First-principles data

r²SCAN run on U3Fe4Ge4 (Immm), (001) surface, ending in UGe2 over U and, on the other side, ending in U over 2 Fe finished: mean surface energy = 1.41 J/m², mean tensile surface stress averaged over directions = 1.2 N/m
r2SCAN with HSE06 band edges run on CuGaOS (P21/c, monoclinic), S-on-O antisite defect, in the growth that favours it most finished: formation energy with Fermi level at valence band top (charge 0) = 0.99 eV
r²SCAN run on Ba5Ta2O9(O2) (C2/c) finished: volume = 16.2 Å³ per atom
PBE0 run on monoclinic ZrO2 (P21/c), Nb on Zr's site next to a vacancy of O finished: binding energy (positive if they attract) (Nb_Zr(+1) + v_O(+2) → Nb_Zr–v_O(+3)) = -0.22 eV, binding energy (positive if they attract) (Nb_Zr(+1) + v_O(+1) → Nb_Zr–v_O(+2)) = 0.33 eV, binding energy (positive if they attract) (Nb_Zr(0) + v_O(+1) → Nb_Zr–v_O(+1)) = 0.41 eV, binding energy (positive if they attract) (Nb_Zr(0) + v_O(0) → Nb_Zr–v_O(0)) = 0.55 eV, binding energy (positive if they attract) (Nb_Zr(-1) + v_O(0) → Nb_Zr–v_O(-1)) = 0.46 eV, binding energy (positive if they attract) (Nb_Zr(-1) + v_O(-1) → Nb_Zr–v_O(-2)) = 0.29 eV